crystal	case	functional	remark	energy of the highest filled state with respect to the polar Pca2_1 phase's, with the anions as the alignment reference [eV]	ΔE$_C$ relative to the polar Pca21 phase (aligned at the anions) [eV]
(Sc, W)-codoped t-HfO$_2$ (P42/nmc) with dopants on 6.25% and 3.12% of cation sites, respectively	0 GPa, Hf$_{29}$Sc$_2$WO$_{64}$ quasirandom supercell, single configuration	HSE06 on r2SCAN+rVV10 geometries	not checked against measurements	-0.14	0.17
antipolar orthorhombic (Pbca) Hf0.5Zr0.5O2 with Se on 6.25% of the anion sites	0 GPa, Hf$_{16}$Zr$_{16}$O$_{60}$Se$_4$ quasirandom supercell, single configuration	HSE06 on r2SCAN+rVV10 geometries	not checked against measurements; the antipolar phase is strongly distorted	0.33	-0.01
Pbcn-phase HfO$_2$ with Si and Sn substituting 6.25% and 6.25% of the cations, respectively	0 GPa, Hf$_{28}$Si$_2$Sn$_2$O$_{64}$ quasirandom supercell, single configuration	HSE06 on r2SCAN+rVV10 geometries	not checked against measurements; the polar phase is strongly distorted	-0.17	-0.06
monoclinic ZrO$_2$ (P21/c) alloyed with Sr and W at 3.12% and 3.12% of the metal sites, respectively	0 GPa, Zr$_{30}$SrWO$_{64}$ quasirandom supercell, single configuration	HSE06 on r2SCAN+rVV10 geometries	not checked against measurements	-0.04	-0.13
monoclinic ZrO$_2$ (P21/c) alloyed with Mg and W at 3.12% and 3.12% of the metal sites, respectively	0 GPa, Zr$_{30}$MgWO$_{64}$ quasirandom supercell, single configuration	HSE06 on r2SCAN+rVV10 geometries	not checked against measurements	-0.03	-0.10
Hf$_{0.75}$Zr$_{0.25}$O$_2$:Ti (3.12 cat%) in the monoclinic P21/c phase	0 GPa, Hf$_{23}$Zr$_8$TiO$_{64}$ quasirandom supercell, single configuration	HSE06 on r2SCAN+rVV10 geometries	not checked against measurements	0.04	0.02